Simulation summary

B2 YIr (space group Pm-3m); r²SCAN; vibrational free energy F_vib at T = 50 K 23 meV atom⁻¹; vibrational free energy F_vib at T = 100 K 18 meV atom⁻¹; vibrational free energy F_vib at T = 200 K -5 meV atom⁻¹; vibrational free energy F_vib at T = 298 K -40 meV atom⁻¹; vibrational free energy F_vib at T = 600 K -192 meV atom⁻¹; vibrational free energy F_vib at T = 1000 K -452 meV atom⁻¹
RuIr3O8 (space group Immm); r²SCAN; vibrational free energy F_vib at T = 50 K 81 meV atom⁻¹; vibrational free energy F_vib at T = 100 K 80 meV atom⁻¹; vibrational free energy F_vib at T = 200 K 74 meV atom⁻¹; vibrational free energy F_vib at T = 298 K 62 meV atom⁻¹; vibrational free energy F_vib at T = 600 K -9 meV atom⁻¹; vibrational free energy F_vib at T = 1000 K -156 meV atom⁻¹
K3ReO2(CN)4 (space group P-1); r²SCAN; vibrational free energy F_vib at T = 50 K 81 meV atom⁻¹; vibrational free energy F_vib at T = 100 K 78 meV atom⁻¹; vibrational free energy F_vib at T = 200 K 62 meV atom⁻¹; vibrational free energy F_vib at T = 298 K 39 meV atom⁻¹; vibrational free energy F_vib at T = 600 K -69 meV atom⁻¹; vibrational free energy F_vib at T = 1000 K -265 meV atom⁻¹
perovskite calcium ruthenium trioxide; r²SCAN; vibrational free energy F_vib at T = 50 K 61 meV atom⁻¹; vibrational free energy F_vib at T = 100 K 60 meV atom⁻¹; vibrational free energy F_vib at T = 200 K 52 meV atom⁻¹; vibrational free energy F_vib at T = 298 K 36 meV atom⁻¹; vibrational free energy F_vib at T = 600 K -50 meV atom⁻¹; vibrational free energy F_vib at T = 1000 K -221 meV atom⁻¹
TlCd(NO2)3 (space group R3); r²SCAN; vibrational free energy F_vib at T = 50 K 80 meV atom⁻¹; vibrational free energy F_vib at T = 100 K 76 meV atom⁻¹; vibrational free energy F_vib at T = 200 K 59 meV atom⁻¹; vibrational free energy F_vib at T = 298 K 34 meV atom⁻¹; vibrational free energy F_vib at T = 600 K -78 meV atom⁻¹; vibrational free energy F_vib at T = 1000 K -276 meV atom⁻¹
smithsonite (zinc(II) carbonate) (space group R-3c); r²SCAN; vibrational free energy F_vib at T = 50 K 104 meV atom⁻¹; vibrational free energy F_vib at T = 100 K 103 meV atom⁻¹; vibrational free energy F_vib at T = 200 K 96 meV atom⁻¹; vibrational free energy F_vib at T = 298 K 82 meV atom⁻¹; vibrational free energy F_vib at T = 600 K 11 meV atom⁻¹; vibrational free energy F_vib at T = 1000 K -132 meV atom⁻¹
K3Zn(NO3)Cl4 (space group Pnma); r²SCAN; vibrational free energy F_vib at T = 50 K 51 meV atom⁻¹; vibrational free energy F_vib at T = 100 K 46 meV atom⁻¹; vibrational free energy F_vib at T = 200 K 24 meV atom⁻¹; vibrational free energy F_vib at T = 298 K -8 meV atom⁻¹; vibrational free energy F_vib at T = 600 K -143 meV atom⁻¹; vibrational free energy F_vib at T = 1000 K -378 meV atom⁻¹
TiAl3-type Pd3In (space group I4/mmm); r²SCAN; vibrational free energy F_vib at T = 50 K 23 meV atom⁻¹; vibrational free energy F_vib at T = 100 K 18 meV atom⁻¹; vibrational free energy F_vib at T = 200 K -5 meV atom⁻¹; vibrational free energy F_vib at T = 298 K -40 meV atom⁻¹; vibrational free energy F_vib at T = 600 K -192 meV atom⁻¹; vibrational free energy F_vib at T = 1000 K -452 meV atom⁻¹
Ba2MgGa2P4 (space group C2/m); r²SCAN; vibrational free energy F_vib at T = 50 K 32 meV atom⁻¹; vibrational free energy F_vib at T = 100 K 28 meV atom⁻¹; vibrational free energy F_vib at T = 200 K 9 meV atom⁻¹; vibrational free energy F_vib at T = 298 K -21 meV atom⁻¹; vibrational free energy F_vib at T = 600 K -156 meV atom⁻¹; vibrational free energy F_vib at T = 1000 K -394 meV atom⁻¹
NaNb3O8 (space group Ibam); r²SCAN; vibrational free energy F_vib at T = 50 K 70 meV atom⁻¹; vibrational free energy F_vib at T = 100 K 68 meV atom⁻¹; vibrational free energy F_vib at T = 200 K 60 meV atom⁻¹; vibrational free energy F_vib at T = 298 K 44 meV atom⁻¹; vibrational free energy F_vib at T = 600 K -39 meV atom⁻¹; vibrational free energy F_vib at T = 1000 K -204 meV atom⁻¹
VNiP (space group Pnma); r²SCAN; vibrational free energy F_vib at T = 50 K 49 meV atom⁻¹; vibrational free energy F_vib at T = 100 K 47 meV atom⁻¹; vibrational free energy F_vib at T = 200 K 37 meV atom⁻¹; vibrational free energy F_vib at T = 298 K 18 meV atom⁻¹; vibrational free energy F_vib at T = 600 K -81 meV atom⁻¹; vibrational free energy F_vib at T = 1000 K -270 meV atom⁻¹
Ba6TeS4 (space group Cmcm); r2SCAN+rVV10; vibrational free energy F_vib at T = 50 K 21 meV atom⁻¹; vibrational free energy F_vib at T = 100 K 14 meV atom⁻¹; vibrational free energy F_vib at T = 200 K -13 meV atom⁻¹; vibrational free energy F_vib at T = 298 K -52 meV atom⁻¹; vibrational free energy F_vib at T = 600 K -215 meV atom⁻¹; vibrational free energy F_vib at T = 1000 K -491 meV atom⁻¹
AgIn3P2Se2 (space group P-4m2); r2SCAN+rVV10; vibrational free energy F_vib at T = 50 K 29 meV atom⁻¹; vibrational free energy F_vib at T = 100 K 23 meV atom⁻¹; vibrational free energy F_vib at T = 200 K -1 meV atom⁻¹; vibrational free energy F_vib at T = 298 K -35 meV atom⁻¹; vibrational free energy F_vib at T = 600 K -183 meV atom⁻¹; vibrational free energy F_vib at T = 1000 K -439 meV atom⁻¹
LaAl(PO4)2 (space group P-3); r²SCAN; vibrational free energy F_vib at T = 50 K 94 meV atom⁻¹; vibrational free energy F_vib at T = 100 K 93 meV atom⁻¹; vibrational free energy F_vib at T = 200 K 86 meV atom⁻¹; vibrational free energy F_vib at T = 298 K 72 meV atom⁻¹; vibrational free energy F_vib at T = 600 K 1 meV atom⁻¹; vibrational free energy F_vib at T = 1000 K -145 meV atom⁻¹
NaH2AsO4·H2O (space group P21/m); r2SCAN+rVV10; vibrational free energy F_vib at T = 50 K 156 meV atom⁻¹; vibrational free energy F_vib at T = 100 K 155 meV atom⁻¹; vibrational free energy F_vib at T = 200 K 147 meV atom⁻¹; vibrational free energy F_vib at T = 298 K 133 meV atom⁻¹; vibrational free energy F_vib at T = 600 K 66 meV atom⁻¹; vibrational free energy F_vib at T = 1000 K -69 meV atom⁻¹
scandium orthoaluminate perovskite; r²SCAN; vibrational free energy F_vib at T = 50 K 81 meV atom⁻¹; vibrational free energy F_vib at T = 100 K 80 meV atom⁻¹; vibrational free energy F_vib at T = 200 K 76 meV atom⁻¹; vibrational free energy F_vib at T = 298 K 65 meV atom⁻¹; vibrational free energy F_vib at T = 600 K 0.0 meV atom⁻¹; vibrational free energy F_vib at T = 1000 K -141 meV atom⁻¹
CuGe2P3 (space group Cc); r²SCAN; vibrational free energy F_vib at T = 50 K 46 meV atom⁻¹; vibrational free energy F_vib at T = 100 K 43 meV atom⁻¹; vibrational free energy F_vib at T = 200 K 30 meV atom⁻¹; vibrational free energy F_vib at T = 298 K 8 meV atom⁻¹; vibrational free energy F_vib at T = 600 K -100 meV atom⁻¹; vibrational free energy F_vib at T = 1000 K -302 meV atom⁻¹
BaLaZnNbO6 (space group P1); r²SCAN; vibrational free energy F_vib at T = 50 K 54 meV atom⁻¹; vibrational free energy F_vib at T = 100 K 52 meV atom⁻¹; vibrational free energy F_vib at T = 200 K 39 meV atom⁻¹; vibrational free energy F_vib at T = 298 K 18 meV atom⁻¹; vibrational free energy F_vib at T = 600 K -84 meV atom⁻¹; vibrational free energy F_vib at T = 1000 K -277 meV atom⁻¹
Rb2PtH4 (space group P42/mnm); r²SCAN; vibrational free energy F_vib at T = 50 K 119 meV atom⁻¹; vibrational free energy F_vib at T = 100 K 114 meV atom⁻¹; vibrational free energy F_vib at T = 200 K 97 meV atom⁻¹; vibrational free energy F_vib at T = 298 K 74 meV atom⁻¹; vibrational free energy F_vib at T = 600 K -27 meV atom⁻¹; vibrational free energy F_vib at T = 1000 K -207 meV atom⁻¹
Ba2SrTe3 (space group P-3m1); r2SCAN+rVV10; vibrational free energy F_vib at T = 50 K 15 meV atom⁻¹; vibrational free energy F_vib at T = 100 K 6 meV atom⁻¹; vibrational free energy F_vib at T = 200 K -26 meV atom⁻¹; vibrational free energy F_vib at T = 298 K -71 meV atom⁻¹; vibrational free energy F_vib at T = 600 K -251 meV atom⁻¹; vibrational free energy F_vib at T = 1000 K -551 meV atom⁻¹
BiRuO4 (space group Pc); r²SCAN; vibrational free energy F_vib at T = 50 K 59 meV atom⁻¹; vibrational free energy F_vib at T = 100 K 57 meV atom⁻¹; vibrational free energy F_vib at T = 200 K 46 meV atom⁻¹; vibrational free energy F_vib at T = 298 K 26 meV atom⁻¹; vibrational free energy F_vib at T = 600 K -70 meV atom⁻¹; vibrational free energy F_vib at T = 1000 K -254 meV atom⁻¹
Cu3MoS4 (space group P-43m); r²SCAN; vibrational free energy F_vib at T = 50 K 37 meV atom⁻¹; vibrational free energy F_vib at T = 100 K 33 meV atom⁻¹; vibrational free energy F_vib at T = 200 K 15 meV atom⁻¹; vibrational free energy F_vib at T = 298 K -13 meV atom⁻¹; vibrational free energy F_vib at T = 600 K -141 meV atom⁻¹; vibrational free energy F_vib at T = 1000 K -370 meV atom⁻¹
CdGa2SnAs4 (space group I-42m); r2SCAN+rVV10; vibrational free energy F_vib at T = 50 K 29 meV atom⁻¹; vibrational free energy F_vib at T = 100 K 24 meV atom⁻¹; vibrational free energy F_vib at T = 200 K 3 meV atom⁻¹; vibrational free energy F_vib at T = 298 K -29 meV atom⁻¹; vibrational free energy F_vib at T = 600 K -171 meV atom⁻¹; vibrational free energy F_vib at T = 1000 K -417 meV atom⁻¹
double perovskite NaLa2IrO6; r²SCAN; vibrational free energy F_vib at T = 50 K 57 meV atom⁻¹; vibrational free energy F_vib at T = 100 K 55 meV atom⁻¹; vibrational free energy F_vib at T = 200 K 43 meV atom⁻¹; vibrational free energy F_vib at T = 298 K 23 meV atom⁻¹; vibrational free energy F_vib at T = 600 K -75 meV atom⁻¹; vibrational free energy F_vib at T = 1000 K -262 meV atom⁻¹